At the HSE06 on r2SCAN geometries level, an O atom (bonded to 2 In and 1 Zn; 3.01 Å from the defect) at an O vacancy holding two H (charge +2; as one H on metal and a hydroxyl; the missing O was bonded to 2 In, 1 Ga and 1 Zn; nearest metals In at 2.0 Å, In at 2.2 Å, Ga at 2.2 Å, Zn at 2.9 Å and Ga at 3.4 Å) in amorphous indium gallium zinc oxide with an atomic ratio of In:Ga:Zn = 3:1:2 (remark: such values missed their lab check; a learned potential made the glass) shows a quadrupole coupling C_Q of ¹⁷O of 5.07 MHz.

At the HSE06 ΔSCF on r2SCAN geometries level, the Ga_{Si}-Hᵢ complex in zinc-blende SiGe (space group F-43m) (an ordered alloy, charge 0, atom: Ga with 1 H at 1.70 Å and 3 Ge at 2.39 to 2.41 Å, part of the defect) (remark: such values missed their lab check, which had only other elements; one k-point can split like atoms by about 0.3 eV) shows a core-level Ga 2p binding-energy shift (relative to Ga on Si's site at charge -1) of 0.86 eV.

At the optB88-vdW//r2SCAN+rVV10 level, AlCl3 adsorbed on a full inhibitor layer of butanethiol (bound by BuSH → C4H9S* + ½ H2; 6.1 per nm²), less one molecule per cell, on bare (111) face of copper (1.48 nm² of surface per supercell) (remark: not checked against measurements; the adsorbed precursor has a lower state, perhaps behind a barrier) shows a molecular adsorption energy (negative if bound) of -0.65 eV.

At the PBE0-D3(BJ)//ωB97X-D3(BJ) level, dissociative electron attachment to gas-phase SiH₂Cl yielding Cl⁻ and SiH₂ (remark: not checked against measurements) shows a thermochemical threshold energy at 0 K of 0.36 eV.

According to r2SCAN on HSE06 geometries, As on O's site in monoclinic ZrO2 (space group P21/c) (charge +2, spin 1/2, on the O site with 3 Zr at a mean 2.09 Å, about C1 symmetry, nucleus: O with 3 Zr at 2.10 to 2.23 Å and 1 As at 2.28 Å, 2.28 Å from the atom with the most spin) (remark: this charge is never the stable one; the sign means little, as η is near 1) has a quadrupole coupling eQVzz/h of ¹⁷O of 1.96 MHz.

According to scalar-relativistic LDA, an isolated C⁰–Mg⁰ atom pair (head-on impact, CM-frame energies, lowest electronic state obtained) (remark: not checked against measurements) has a distance of closest approach (at 1000 eV) of 0.2697 Å and a distance of closest approach (at 3000 eV) of 0.1468 Å.

According to ωB97M-V//ωB97X-D3(BJ), the gas-phase dissociation HfOI2⁻ → HfI2⁻ + O (remark: not checked against measurements) has a dissociation energy at 0 K of 8.11 eV.

At the r2SCAN+rVV10 level, the band of the rock of SiH3 bonded to Si (2 modes per cell) at the reacting site after the step Si2H6(g) → Si2H5* + H* (at two bonded surface atoms (bare Ge and bare Ge)) on Si(110) with adsorbed H covering the rest of the surface (computational cell 1.3 nm² in area) (remark: the product may have lower forms) shows a harmonic wavenumber of the band's lowest mode of 505 cm-1, a harmonic wavenumber of the band's highest mode of 517 cm-1, a harmonic wavenumber (as seen by a field normal to the surface) of 505 cm-1 and a harmonic wavenumber (as seen by a field parallel to the surface) of 511 cm-1.

At the PBEsol on r2SCAN+rVV10 geometries level, yttrium replacing hafnium paired with a vacancy of oxygen at the 180-degree domain wall on (010) in polar orthorhombic (Pca21) HfO₂ (Pbca-type DW (tetragonal-mode reversal, no polar-layer shift), charge state +1, complex at (0, 0, 0) and (0.25, -0.25, -0.25) of the nonpolar parent, 3-coordinate O site, 53 Å² of DW per complex) (remark: not checked against measurements; uncorrected for its images' field, which can attract the wall) shows a binding energy to the wall (positive if they attract) of 0.005 eV and a size of its energy difference between the two domains of 0.196 eV.

At the r2SCAN-D4//ωB97X-D3(BJ) level, the reactant complex of the gas-phase ligand exchange Ir(MeCp)(chd) + AlCl3 → Ir(chd)Cl + Al(MeCp)Cl2 (singlet; chd: 1,3-cyclohexadiene) (remark: not checked against measurements) shows an enthalpy at 298 K relative to the separated reactants of -72.9 kJ/mol.

According to rev-vdW-DF2, the band of the antisymmetric Si-O stretch of O bonded to two Si (one mode per cell) at the reacting site after the step O-H* + Si2Cl6 → O-Si(SiCl3)Cl2* + HCl (SiCl3 = trichlorosilyl) on OH-terminated amorphous SiO₂ (4.1 OH nm⁻²) (computational cell 1.5 nm² in area) (remark: not checked against measurements; one small patch, and a learned potential made the glass; the product may have lower forms) has an infrared intensity (per cell, field normal to the surface) of 310 km/mol.

At the PBEsol + Boltzmann transport with a constant relaxation time level, RhGe₄ (space group P3₁21) (geometry optimized at the r²SCAN level) (remark: the same calculation in r2SCAN missed its lab check on Hall coefficients for a constant mean free path; so anisotropic that a polycrystal's value can lie far from the mean) shows an ordinary weak-field Hall coefficient at 295 K (negative if electron-like) (field along a) of 11.4 ×10⁻¹⁰ m³/C, an ordinary weak-field Hall coefficient at 295 K (negative if electron-like) (field along c) of 22.7 ×10⁻¹⁰ m³/C and an ordinary weak-field Hall coefficient at 295 K (negative if electron-like) (averaged over directions) of 15.1 ×10⁻¹⁰ m³/C.

At the rev-vdW-DF2 on r2SCAN+rVV10 geometries level, the reaction Si-CH3 + H2O → Si-OH + CH4 of one molecule with one Si-CH3 bond in organosilicate glass (SiCOH) with one methyl group to each Si (modelled as Si22C22O33H66) (at one 1.85 Å bond picked for a low transition state, with the attacked Si bonded to 2 O and 2 C, and the leaving C to 3 H and 1 Si at angles of 111°, 111° and 113° to the bond) (remark: barely checked against measurements; the glass is a bond-switching model; probably about 0.2 eV too low, to judge by coupled cluster on molecules) shows a transition-state energy (relative to the free gas and the empty glass) of 1.59 eV and an activation barrier (from the molecule's lowest state beside the bond) of 2.00 eV.

At the r2SCAN + SOC level, YRh₂Si₂ (space group I4/mmm) (geometry optimized at the r²SCAN level) shows a product ρλ of resistivity and mean free path (constant mean free path, along a) of 19.4 ×10⁻¹⁶ Ω m², a product ρλ of resistivity and mean free path (constant mean free path, along c) of 11.3 ×10⁻¹⁶ Ω m² and a product ρλ of resistivity and mean free path (constant mean free path, from the conductivity's mean over directions) of 15.7 ×10⁻¹⁶ Ω m².

According to HSE06 hybrid DFT, missing O atom with H added, near the boundary of amorphous HfO₂ on amorphous InGa₃Zn₂O₈ (0.2 Å deep in a-HfO₂, measured from interface 1) (remark: one site in one model; includes a wider rearrangement of the stack; a lower structure may be missing; the passivant doesn't stay bonded at the defect; its depth differs with its charge; not checked against measurements) has a passivation reaction energy (negative if exothermic) exchanging atoms with H2 molecules (Fermi level at mid-gap of amorphous InGa3Zn2O8) of -2.15 eV.

According to ωB97M-V//ωB97X-D3(BJ), the gas-phase dissociation Bi(vinyl)3⁺ → Bi(vinyl)2⁺ + C2H3 (remark: not checked against measurements) has a dissociation energy at 0 K of 1.43 eV.